{"compound": "Cl loss from adsorbed SiHCl3 to give SiHCl2* and Cl* on the Ni/Si termination of NiSi(111) in the presence of preadsorbed Si (2.6 atoms nm⁻²)", "system": "1.16 nm² cell", "method": "harmonic transition-state theory on optB88-vdW//rev-vdW-DF2", "remark": "the same calculation in rev-vdW-DF2 missed its lab check on clean surfaces' barriers", "log10 of the forward rate constant in s⁻¹ (200 °C)": -0.5, "log10 of the forward rate constant in s⁻¹ (300 °C)": 1.8, "log10 of the forward rate constant in s⁻¹ (400 °C)": 3.3, "log10 of the backward rate constant in s⁻¹ (300 °C, per site at unit coverages)": -4.3, "log10 of the reaction probability per collision from the gas (300 °C)": -10.0}
{"compound": "carbon-depositing step CCCCC* → CCCC* + C* on mixed cobalt/silicon-terminated CoSi(100)", "method": "rev-vdW-DF2", "remark": "this method missed its lab check; the saddle has no imaginary mode on a rigid slab; the barrier may be too low, as DFT didn't follow the whole path", "activation barrier from the adsorbed reactant [eV]": 1.48}
{"compound": "the reaction CH3CH* → CH3C* + H* on Si-terminated Mo5Si3(110)", "method": "rev-vdW-DF2", "remark": "not checked against measurements", "reaction energy (each species adsorbed separately) [eV]": -0.35}
{"compound": "2H-MoSe2", "system": "Sb substitutional on Mo", "method": "DD-RSH-CAM", "remark": "this method missed its lab check", "transition level above valence band (0/-1) [eV]": 0.49, "transition level below conduction band (0/-1) [eV]": 0.89}
{"compound": "asymmetric 45.0° tilt grain boundary about [110], (-2 2 7)/(-5 5 3) in bcc Mo", "method": "r2SCAN + Landauer transport", "remark": "this method missed its lab check", "specific resistance [fΩ m²]": 1.08, "mean electron reflection probability (incident from the (-2 2 7) grain) [%]": 56.9, "mean electron reflection probability (incident from the (-5 5 3) grain) [%]": 56.4, "Landauer conductance per area [×10¹⁵ S/m²]": 0.5267}
{"compound": "gas-phase dissociative electron attachment e⁻ + ZrCp(OH)2 → ZrCp(OH)⁻ + OH", "method": "ωB97M-V//ωB97X-D3(BJ)", "remark": "not checked against measurements; a ground state's spin is unsure", "thermochemical threshold energy at 0 K [eV]": 5.31}
{"compound": "silicon adatom on a free-standing trigonal-prismatic (2H) WS2 monolayer", "method": "HSE06", "remark": "such sites, shapes and spins missed their lab check", "net spin moment (charge +2) [μB]": 0.0, "distance from the Si atom to its nearest neighbour, S (charge +2) [Å]": 2.33, "height of the Si atom above the sheet's outer atomic plane (charge +2) [Å]": 1.38, "Bader charge of the Si atom (charge +2) [e]": 1.32, "net spin moment (charge +1) [μB]": 1, "distance from the Si atom to its nearest neighbour, S (charge +1) [Å]": 2.35}
{"compound": "GaEt3 adsorbed on hydroxylated bixbyite Y2O3(111), with 3.1 bridging OH per nm²", "system": "coverage 0.52 per nm², intact", "method": "HSE06-D3//r2SCAN+rVV10", "remark": "not checked against measurements", "adsorption energy (negative if bound) [eV]": -2.25}